Calculated properties

crystal, case, functional, d_Ga-As [Å], Ga–O bond length to the adsorbate [Å]
bare GaAs(110), "surface Ga atom (bonded to 3 As, and to O of the adsorbate; 0.5 Å below the adsorbate-free surface's top heavy atom) beside intact adsorbed HCOOH, coverage 0.74 per nm²", r²SCAN+rVV10, 2.44, 2.06